First-principles data

Al5GaN2As4 (space group Cm) was studied in GGA-PBEsol, where its atomic volume equals 18.2 Å³/atom.